First-principles data

Compound; System; Functional; Remark; Valence band offset relative to the wurtzite phase (anion-aligned) [eV]; CBM relative to wurtzite CBM (aligned at the anions) [eV]
(Be, Si) co-doped layered hexagonal AlN with 16.7% Be and 16.7% Si on the cation sites, layers held flat; fully relaxed, single Al₃₂Be₈Si₈N₄₈ SQS; HSE06 on r²SCAN+rVV10 geometries; not checked against measurements; 0.93; -0.11
(Mg, W) co-doped layered hexagonal GaN with 37.5% Mg and 12.5% W on the cation sites, layers held flat; fully relaxed, single Ga₂₄Mg₁₈W₆N₄₈ SQS; HSE06 on r²SCAN+rVV10 geometries; "not checked against measurements; an electronic state is unsure"; -0.16; -0.31